In2Al3P2As3 [R3m]
functional: PET-OMat-S (machine-learned potential)
volume: 24.6 Å³/atom

ordered Ga₀.₇₅Al₀.₂₅Sb [Cm, #8], neutral Sb monovacancy (site 1 of 6), 32-site supercell
functional: GGA-PBEsol
mean outward shift of the defect site's first shell of neighbours: -0.328 Å
largest shift of a host atom: 1.013 Å

PdPtSi₂ [Pmn2₁, #31], neutral antisite Pd on the Pt sublattice, relative to the pure elements, supercell of 32 atoms
functional: LAK
remark: doubtful: it includes the strain energy of another functional's geometry
formation energy: 0.59 eV

Y2Sc2AlPN4 [Imm2], (010) surface, 4.5 Å film
functional: SCAN
work function: 2.63 eV

BiSbS₂I₂ [Pmn2₁, #31]
functional: PBE+D4
remark: doubtful: it includes the strain energy of another functional's geometry
formation energy: -0.61 eV/atom

In3Ga2AlP6 [P3m1], neutral Ga interstitial, 36-atom cell
functional: PBE+D2
remark: doubtful
net spin moment of the cell: 0.001 μB
largest spin moment on one atom: 0.000 μB

iron orthoniobate (FeNbO₄) [Cmmm, #65]
functional: MACE-MPA-0 (machine-learned potential)
remark: not the ground state
shear modulus (Hill average): 85.91 GPa
Young's modulus (Hill average): 225.0 GPa

W₃TaGeSi₇ [Cm, #8], neutral Si monovacancy (site 6 of 7), relative to the pure elements, supercell of 36 atoms
functional: r2SCAN+SOC
remark: doubtful: it includes the strain energy of another functional's geometry
formation energy: 2.81 eV